Simulation summary

Cu2Se2SnTe2Zn in C2
functional: DFT-HSE06
calculated E_g (direct): 0.60 eV
calculated electronic band gap E_g with SOC included: 0.46 eV